Pb5ZrMn4O15 [Pmm2] was studied in PBE+U, where its magnetization M equals 0.48 μB/atom.
Within GGA-PBE, B₂FeMgNi₂ [C222] is found to have a magnetization M of 0.08 μB/atom.
SrMnSbF [P4/nmm] (-0.75% biaxial strain in the (001) plane) was studied in GGA-PBE, where its magnetization M equals 0.00 μB/atom.
CoNi₃ [R-3m] (biaxial ε_∥ = -1.5%, (0001) plane) was studied in r²SCAN, where its magnetization M equals 0.97 μB/atom. Experiment gives unstrained Co0.25Ni0.75 (alloy, fcc, Fm-3m) a saturation moment per atom of 0.876 μB (298 K).